Computed values

Crystal & Symmetry & Case & Method & Result \\
\hline
Pt3Ge2Si2 & C2/m & (001) surface, 10.0 Å film & PET-OMAD-S (machine-learned potential) & specific surface energy 1.28 J/m^2 \\
L10 NiFe & P4/mmm & palladium-for-iron substitution, 25% Pd substitution & DFT (PBEsol) & density of states within about 0.4 eV of the Fermi energy 0.859 states/eV per atom; spin polarization near the Fermi level -58.07 %; net magnetic moment of the simulation cell (spin only) 11.18 μB; largest atomic spin magnetic moment 2.791 μB \\
(11$\bar{2}$0) BaPdZnAl surface & R3m & 6.5 Å thick film & PET-OMAD-S (machine-learned potential) & specific surface energy 0.81 J/m^2 \\
Na$_{10}$LiCuAs$_{4}$ & P2/m & - & DFT (PBEsol) & E$_{form}$ -0.36 eV/atom \\